DFT (PBEsol) gives α-Ga4GeO8 (biaxially strained by +1% in the (010) plane) an electron effective mass of 0.25 m_e.